r2SCAN gives NaHf₃Zr₆Al₆C₁₂Bi₂ (No. 166) a ρ of 7.27 g/cm³, an energy relative to the most stable decomposition products of 35 meV/atom, an E_coh per atom of 6.42 eV atom⁻¹ and a N(E_F) of 0.21 per eV per atom.

HSE06 gives TcSn₂Zr₁₂SiO₃₂ (No. 5) a calculated bandgap energy of 3.0 eV.

r2SCAN+rVV10 predicts that Pb₈TlCs₈Br₂₃ (No. 8) has a magnetic moment of 0.0 μB per atom.

HSE06 gives Tl₃PS₄ (No. 62) a calculated minimum direct band gap of 2.63 eV and a calculated E_g^SOC of 2.42 eV. In the lab, Tl3PS4 (Pnma) shows a band gap of 2.2 eV (from P K emission and absorption edges, error 0.3 eV, X-ray emission and absorption).

HSE06 gives CuSiAsS (No. 160) a calculated bandgap energy of 1.0 eV.

r2SCAN+rVV10 gives Al₅Ag₄PS₈ (No. 119) (without spin polarization) a mean atomic volume of 21 A^3/atom.

r2SCAN+rVV10 gives the (311) surface of K3NaSn2Se (Fd-3m) (remark: may be polar) a surface formation energy of 0.3 J/m².

r2SCAN predicts that Pd₂Gd₂O₇ (No. 227) has a formation energy of -2.1 eV atom⁻¹.